Computed values

Calculations on tetragonal Ba8O9 (I4/mmm, no. 139) with r2SCAN meta-GGA yield a net magnetization of 0.00 μ_B/atom.

With r2SCAN+rVV10, we obtain for monoclinic Be2CaO4Sr (Pc, no. 7) a net magnetization of 0.00 μ_B/atom.

With r2SCAN meta-GGA, we obtain for Ac5Sb4F3 (P-1) a net magnetization of 0.00 μ_B/atom.

Calculations on Heusler Pd2SnTi (Fm-3m, no. 225) with r2SCAN meta-GGA yield a net magnetization of 0.00 μ_B/atom.